formula, symmetry, case, functional, remark, result
Ga3CuBa, No. 107, "neutral hydrogen interstitial defect, 25 atoms/cell", r2SCAN, -, DOS within ~0.4 eV of E_F 0.391 states/eV per atom
FeVMg6O8, No. 123, -, PBEsol, -, DOS within ~0.4 eV of E_F 0.293 states/eV per atom; degree of spin polarisation around E_F -12.32 %; maximum atom-resolved spin moment 3.190 Bohr magnetons
Au4AgCu2, Pbam, "neutral Au vacancy (11-fold site), 28-atom cell", LDA, -, DOS within ~0.4 eV of E_F 0.288 states/eV per atom
Ag5IrCa6, No. 12, -, HISS, -, DOS within ~0.4 eV of E_F 0.433 states/eV per atom
PdFe2Nb8Sb4, No. 5, "hafnium on the niobium site, site fraction 1/16", HSE06, -, DOS within ~0.4 eV of E_F 0.422 states/eV per atom
Sr8Sb5Te, No. 82, "neutral strontium vacancy (site 2 of 2), 28 atoms/cell", HSE06, -, DOS within ~0.4 eV of E_F 0.532 states/eV per atom
Ti3C2Si, P63/mmc, "Pd substituting for Si, 1 in 8", PBEsol, -, DOS within ~0.4 eV of E_F 0.344 states/eV per atom
GaCu6Mn, No. 38, "tin on the gallium site, site fraction 1/4", optPBE-vdW, -, DOS within ~0.4 eV of E_F 0.426 states/eV per atom; M_tot per cell 0.018 Bohr magnetons; maximum atom-resolved spin moment 3.564 Bohr magnetons
GaFe3Si2, No. 191, -, r2SCAN, -, DOS within ~0.4 eV of E_F 0.428 states/eV per atom; degree of spin polarisation around E_F -23.28 %; maximum atom-resolved spin moment 1.923 Bohr magnetons
Pd9TaMg2, No. 123, "neutral palladium vacancy (site 1 of 4), 24 atoms/cell", HSE06, -, DOS within ~0.4 eV of E_F 0.404 states/eV per atom
GaY2Si2, No. 127, "neutral gallium vacancy, 30 atoms/cell", PBEsol, -, DOS within ~0.4 eV of E_F 0.360 states/eV per atom
Mg2PdZn5, I4/mmm, "Cu substituting for Mg, 1 in 8", PBEsol, "doubtful: the k-mesh, or the interpolation on it, may be too coarse", DOS within ~0.4 eV of E_F 0.278 states/eV per atom